Calculated properties

Task: estimate the r2SCAN on r2SCAN+rVV10 geometries result for a surface O atom (bonded to H and Zn, and to Al of the adsorbate; 0.7 Å above the adsorbate-free surface's top heavy atom) beside reacted AlMe3 (split into C2H6Al (on O) and CH3 (on Zn)) on hydroxylated wurtzite ZnO(0001) with a bridging OH density of 5.6 × 10¹⁴ cm⁻² (adsorption density 0.92 nm⁻²) (remark: the slab has an unscreened polarization field; other products may be lower).
Answer: Bader charge of O (ground state) -1.44 e and Bader charge of O (with the core hole, counting its charge) -0.88 e

Q: What does r2SCAN meta-GGA give for the (Ca_Hf–S_O) defect complex in monoclinic hafnium oxide in P2₁/c (+2 charge state, on the oxygen site with 3 hafnium neighbors between 2.04 and 2.14 Å)?
A: The Bader charge of O (one atom 3.9 Å from the defect's centre) is -1.26 e, the Bader charge of O (one atom 4.0 Å from the defect's centre, the lower in value of 2 sorts there) is -1.33 e, the Bader charge of O (one atom 4.0 Å from the defect's centre, the higher in value of 2 sorts there) is -1.26 e, the Bader charge of O (one atom 4.7 Å from the defect's centre) is -1.34 e and the Bader charge of O (one atom 5.8 Å from the defect's centre) is -1.32 e.

Q: What does r2SCAN meta-GGA give for an O atom (bonded to 2 Hf at 2.08 to 2.14 Å and 2 Zr at 2.27 to 2.38 Å; 2.9 Å from the defect's centre; 3.7 Å into the orthorhombic Hf0.5Zr0.5O2 from the electrode's outer plane that the polarization points towards) at interstitial O (1.2 Å outside the electrode's outer plane that the polarization points towards) in a stack of orthorhombic Hf0.5Zr0.5O2 between TiN(111) electrodes with 5.6 more O per nm² (remark: one small model of the interface; the oxide has a head-to-head domain wall; includes a wider rearrangement of the stack; atoms move off their sites)?
A: The Bader charge of O (ground state) is -1.35 e.

Q: What does r2SCAN meta-GGA give for the (Ga_Ti–Mg_Ti) defect complex in rutile titanium dioxide in P4₂/mnm (charge -3, atom: O with 1 Ti at 1.79 Å, 1 Ga at 1.93 Å and 1 Mg at 2.02 Å, 1.9 Å from the defect)?
A: The Bader charge of O (ground state) is -1.21 e and the change in the Bader charge of O (from the perfect crystal) is -0.04 e.